DFT results

r2SCAN+rVV10 gives ZrO₂:Ba (Pca2₁, 3.12% cation-site substitution, 1.56% of O sites vacant for charge balance) ((111)-oriented film at 0% epitaxial strain, biaxial, one Zr₃₁BaO₆₃ special quasirandom structure, uniform switching in which polar layers become spacers and vice versa) a V/N_cation at the transition state of 34.35 Å³ and a theoretical E_gap (at the transition state) of 4.3 eV. r2SCAN+rVV10 predicts that HfO₂:Mg (Pca2₁, 6.25% cation-site substitution, 3.12% of O sites vacant for charge balance) (no applied stress, Hf₃₀Mg₂O₆₂ quasirandom supercell (one configuration), homogeneous reversal via polar-spacer layer interchange) (remark: another path to the same state is lower) has a V/N_cation at the transition state of 35.32 Å³ and a theoretical E_gap (at the transition state) of 4.2 eV. r2SCAN+rVV10 predicts that Hf₀.₅Zr₀.₅O₂:La (Pca2₁, 12.5% cation-site substitution, 3.12% of O sites vacant for charge balance) ((111) film, 0% epitaxial strain, one Hf₁₄Zr₁₄La₄O₆₂ SQS supercell) has a V/N_cation of 34.94 Å³, a mean displacement of the anions along the polar axis from the cubic fluorite positions of 0.220 Å and a σin-plane, mean (+ tensile, − compressive) of 0.7 GPa. r2SCAN+rVV10 predicts that tetragonal (P42/nmc) Hf0.5Zr0.5O2 with Sc on 6.25% of the cation sites and compensating vacancies on 1.56% of the O sites (clamped to the polar phase's (111) plane at +2% biaxial strain, in its own lowest orientation, one quasi-random Hf15Zr15Sc2O63 cell) (remark: the tetragonal cell is distorted, and is tetragonal only on average) has a V/N_cation of 33.72 Å³ and a σin-plane, mean (+ tensile, − compressive) of 3.0 GPa.